According to ωB97M-V//ωB97X-D3(BJ), gaseous Ru(iPrCp)⁻ (triplet, anion of: (isopropylcyclopentadienyl)ruthenium) (remark: the singlet is spin-contaminated, so the true gap is probably about twice this; a ground state's spin is unsure) has a triplet-to-singlet electronic energy change of 0.17 eV. At the B2GP-PLYP-D3(BJ)//ωB97X-D3(BJ) level, gaseous NiS (name: nickel monosulfide) (remark: the singlet is spin-contaminated, so the true gap is probably about twice this) shows a triplet-to-singlet electronic energy change of 0.18 eV. At the PBE0-D3(BJ)//ωB97X-D3(BJ) level, gaseous V(NEtMe)3 (name: tris(ethylmethylamido)vanadium) (remark: the singlet is spin-contaminated, so the true gap is probably about twice this) shows a triplet-to-singlet electronic energy change of 0.45 eV. According to ωB97M-V//ωB97X-D3(BJ), gaseous MoSF⁺ (triplet, cation of: fluorosulfidomolybdenum) (remark: the singlet is spin-contaminated, so the true gap is probably about twice this) has a triplet-to-singlet electronic energy change of 0.38 eV. According to ωB97M-V//ωB97X-D3(BJ), gaseous Sb(CF3) (name: (trifluoromethyl)antimony) (remark: the singlet is spin-contaminated, so the true gap is probably about twice this) has a triplet-to-singlet electronic energy change of 0.27 eV. At the B2GP-PLYP-D3(BJ)//ωB97X-D3(BJ) level, gaseous PdO (name: palladium monoxide) (remark: the singlet is spin-contaminated, so the true gap is probably about twice this) shows a triplet-to-singlet electronic energy change of 0.18 eV. According to ωB97M-V//ωB97X-D3(BJ), gaseous VMe3 (name: trimethylvanadium) (remark: the singlet is spin-contaminated, so the true gap is probably about twice this) has a triplet-to-singlet electronic energy change of 0.42 eV. At the PBE0-D3(BJ)//ωB97X-D3(BJ) level, gaseous W(NtBu) (name: (tert-butylimido)tungsten) (remark: the singlet is spin-contaminated, so the true gap is probably about twice this) shows a triplet-to-singlet electronic energy change of 0.32 eV. According to B2GP-PLYP-D3(BJ)//ωB97X-D3(BJ), gaseous WH4 (name: tungsten tetrahydride) (remark: the singlet is spin-contaminated, so the true gap is probably about twice this) has a triplet-to-singlet electronic energy change of 0.42 eV. At the r2SCAN-D4//ωB97X-D3(BJ) level, gaseous IrF6⁻ (triplet, anion of: iridium hexafluoride) (remark: the singlet is spin-contaminated, so the true gap is probably about twice this) shows a triplet-to-singlet electronic energy change of 0.25 eV. At the ωB97M-V//ωB97X-D3(BJ) level, gaseous IrCp(NH3) (name: ammine(cyclopentadienyl)iridium) (remark: the singlet is spin-contaminated, so the true gap is probably about twice this) shows a triplet-to-singlet electronic energy change of 0.26 eV. At the r2SCAN-D4//ωB97X-D3(BJ) level, gaseous Ir(C5Me5) (name: (pentamethylcyclopentadienyl)iridium) (remark: a ground state's spin is unsure) shows a triplet-to-singlet electronic energy change of 0.12 eV. At the r2SCAN-D4//ωB97X-D3(BJ) level, gaseous Ti(NMe2)2 (name: bis(dimethylamido)titanium) (remark: the singlet is spin-contaminated, so the true gap is probably about twice this) shows a triplet-to-singlet electronic energy change of 0.31 eV. At the r2SCAN-D4//ωB97X-D3(BJ) level, gaseous MoO2(acac)⁻ (triplet, anion of: (acetylacetonato)dioxomolybdenum) (remark: the singlet is spin-contaminated, so the true gap is probably about twice this; a ground state's spin is unsure) shows a triplet-to-singlet electronic energy change of 0.05 eV. At the ωB97M-V//ωB97X-D3(BJ) level, gaseous TaOI2⁻ (triplet, anion of: diiodooxotantalum) (remark: the singlet is spin-contaminated, so the true gap may differ much; a ground state's spin is unsure) shows a triplet-to-singlet electronic energy change of 0.02 eV. At the PBE0-D3(BJ)//ωB97X-D3(BJ) level, gaseous Ni(OH)⁺ (triplet, cation of: hydroxonickel) (remark: the singlet is spin-contaminated, so the true gap is probably about twice this) shows a triplet-to-singlet electronic energy change of 0.45 eV.